DFT results

r²SCAN gives Ni₁₁CuSn₂Te₄ (nickel copper tin telluride) (P4mm) (remark: the magnetic order is undecided) a magnetic moment of 0.05 Bohr magnetons per atom.
r²SCAN+rVV10 gives Pb₂Hf₂Ge₁₁O₃₀ (P-31m) a mean atomic volume of 10.2 Å³/atom.